Calculated properties

When a Zr atom (in C6H18N3O3Zr; bonded to 3 N, and to 2 O of the surface) of the adsorbed product of the step O-Zr(NMe2)3* + O3 → O-Zr(NMe2)2(NMeCH2-OOOH)* (earlier: Zr(NMe2)4 binds at O-H and loses NMe2 as HNMe2) on hydroxylated (-111) face of monoclinic-phase ZrO₂ bearing 4.5 bridging OH groups per square nanometer (coverage 0.75 per nm²) is calculated with r2SCAN ΔSCF on r2SCAN+rVV10 geometries (remark: not checked against measurements; the product may have lower forms; less sure for a transition metal in a compound), the core-level Zr 3d5/2 binding-energy shift (relative to Zr bonded to 4 N in gaseous Zr(NMe2)4) is 0.19 eV, the initial-state part of the Zr 3d5/2 shift (relative to Zr bonded to 4 N in gaseous Zr(NMe2)4) is 1.07 eV and the final-state (screening) part of the Zr 3d5/2 shift (relative to Zr bonded to 4 N in gaseous Zr(NMe2)4) is -0.88 eV.